Q: What does HISS give for Sn on Ga's site near the interface of amorphous HfO2 on amorphous InGa3Zn2O8 (2.6 Å into the amorphous InGa3Zn2O8 from interface 1, at a site bonded to 4 O, Fermi level at the VBM of amorphous InGa3Zn2O8, against grey Sn and α-Ga) (remark: one site in one model; a hybrid's energy for a metal is a doubtful reference; not checked against measurements)?
A: The formation energy (charge +1) is -1.41 eV.